formula	symmetry	case	functional	result	measured
orthorhombic HfZrSi4 (hafnium zirconium silicide)	Pmma	-	DFT-PBE	length of lattice vector a 3.674 Å; lattice parameter b 3.696 Å; lattice constant c 14.70 Å; mass density 6.357 g cm⁻³; nearest-neighbor distance averaged over all atoms 2.580 Å; minimum atomic pair distance r_min 2.415 Å	-
Ti2Pt2SiGe	P-4m2	Co substituting for Pt, 1 in 8	DFT-r2SCAN	length of lattice vector a 4.148 Å; lattice constant c 5.874 Å; avg. dopant–NN distance (8 neighbors) 2.435 Å; volumetric strain based on volume per atom -1.934 %	-
monoclinic sodium manganese(III) oxide (NaMnO2)	P2/c	cadmium at the sodium position, substituted fraction x = 1/8	DFT-PBE	length of lattice vector a 2.891 Å; lattice parameter b 6.370 Å; lattice constant c 5.689 Å; avg. dopant–NN distance (6 neighbors) 2.369 Å; volumetric strain based on volume per atom 1.347 %	-
zinc-blende cadmium(II) selenide	F-43m	-	DFT-PBEsol	length of lattice vector a 6.095 Å	a = 6.052 Å (zincblende, 300 K)